## ZnRu2O5 (Pmn21)
r²SCAN results
maximum atomic magnetic moment μ_max: 1.01 Bohr magnetons
magnetization: 0.00 T
abs((N_↑ − N_↓)/(N_↑ + N_↓)) at E_F: 0.00 %

## CoNi8Si2 (Immm)
r²SCAN results
remark: the magnetic order is undecided
maximum atomic magnetic moment μ_max: 2.12 Bohr magnetons
magnetization: 0.00 T
abs((N_↑ − N_↓)/(N_↑ + N_↓)) at E_F: 0.00 %
magnetic energy difference ΔE = E_other − E_FM (lowest-energy other order): -2 meV per magnetic atom

## Ni2O4Ti (Cmmm)
r²SCAN+U results
maximum atomic magnetic moment μ_max: 1.67 Bohr magnetons
magnetization: 0.00 T
magnetic energy difference ΔE = E_other − E_FM (lowest-energy other order): -92.2 meV per magnetic atom

## ClFe8S7 (P4mm)
r²SCAN results
remark: the magnetic order is undecided
maximum atomic magnetic moment μ_max: 3.02 Bohr magnetons
magnetization: 0.02 T
abs((N_↑ − N_↓)/(N_↑ + N_↓)) at E_F: 20 %